Calculated properties

formula & symmetry & theory & magnetic moment per atom [μB per atom] \\
\hline
RbLiLu$_2$O$_4$ & P$\bar{6}$m2 & r2SCANh & 0.00 \\
YbH$_3$ & Fm$\bar{3}$m & r²SCAN & 0.00 \\
KCuSe & Pnma & PBE & 0.00 \\
TiFe$_3$N & P4/nmm & r²SCAN & 0.00 \\
Ba$_5$Mg$_2$Th$_2$O$_{11}$ & I4/mmm & r²SCAN & 0.00 \\
KBeSbF$_6$ & P2$_1$ & r²SCAN & 0.00 \\
Ni(NH$_3$)$_2$Br$_2$ & C2/m & r2SCAN+rVV10 & 0.00 \\
Ni5O4(AsO4)2 & C2/m & r²SCAN & 0.00 \\